α-cristobalite SiO2(101) with a surface F concentration of 4.9 × 10¹⁴ atoms/cm², etch step (*O)3SiF + Cl(g) → (*O)2SiClF + *O• (Cl• breaking the Si-O back bond, from the Si side), simulation box with 1.63 nm² in-plane area
functional: r²SCAN+rVV10
remark: without the halogen atom's spin-orbit coupling
transition-state ZPVE relative to that of the separated reactants: -0.04 eV
ZPE correction to the reactant adsorption energy: 0.01 eV
zero-point vibrational energy (ZPVE) contribution to the reaction energy from isolated reactants to product: -0.02 eV

P-doped silica glass (PSG, atomic P/Si = 1/8, Si32P4O74 supercell), reaction P=O + NH3 → P(NH2)-OH of one molecule with one P=O bond, at one 1.45 Å bond picked for a low transition state and for a low product, with the attacked P bonded to 4 O, and the double bond's O to 1 P
functional: r²SCAN+rVV10
remark: the glass is a bond-switching model
zero-point energy correction to the transition-state energy relative to the free gas and the empty glass: 0.01 eV
ZPE correction to the reaction energy (from the gas-phase molecule and pristine glass): 0.12 eV

amorphous SiBCN with 8% H (modelled as Si28B24N54C8H10), reaction B-N + NH3 → B-NH2 + H-N of one molecule with one B-N bond, at one 1.45 Å bond picked as typical, with the attacked B bonded to 2 N and 1 C, and the leaving N to 1 B and 2 Si at angles of 104° and 116° to the bond
functional: r²SCAN+rVV10
remark: the glass is a bond-switching model; this glass's gap and easiest reactions may be those of defects; the attacked bond doesn't fully break
zero-point energy correction to the transition-state energy relative to the free gas and the empty glass: -0.02 eV